* low-cristobalite SiO2 (101) facet terminated by single silanols at 4.9/nm², O atom (in ClHOSb; bonded to H and Sb; accepting an H bond from O, donating an H bond to O) of the adsorbed product of the step O-SbCl2* + H2O → O-SbCl(OH)* + HCl (earlier: SbCl3 binds at O-H and loses Cl as HCl), coverage 0.61 per nm²: PBEsol ΔSCF on r2SCAN+rVV10 geometries (remark: its lab check passed, but had no case like this; the product may have lower forms; less sure, as electrons probably drifted into a level that the hole pulls down) E_B(O 1s) (adsorbate-free surface E_vac = 0, calibrated to one experimental line) 537.94 eV, O 1s relative binding energy (substrate line set to zero) 0.00 eV